GGA-PBEsol predicts that ZrMoMn2Ru4 (R-3m, rhombohedral) (+0.75% biaxial strain in the (0001) plane) has a N(E) within ~0.2 eV of EF of 0.726 states/eV per atom, a spin polarization around the Fermi energy of 60.11 %, a max. atomic spin moment ms of 3.280 μB, an energy difference ΔE with respect to the unstrained lattice of 1.821 meV/atom and an average of the two in-plane principal stresses (tension taken as positive) of 3.062 GPa.